Calculated properties

MgAu2Ga2 in No. 194 / DFT-r2SCAN / R(450 nm) 65 % / R(550 nm) 69 % / R(633 nm) 74 % / R(650 nm) 74 %
In5GaF8 in I-4 / r2SCAN shifted to the HSE06 gap / lowest photon energy with direct absorption coefficient α_dir ≥ 1 μm⁻¹ 3.17 eV / theoretical onset–gap separation (E_onset − E_gap) 0.06 eV / lowest photon energy with direct absorption coefficient α_dir ≥ 10 μm⁻¹ 3.25 eV / coefficient of direct absorption for 589 nm light 0.00 per μm / ideal solar cell efficiency for a 0.5 μm thick absorber with direct absorption only 2.9 %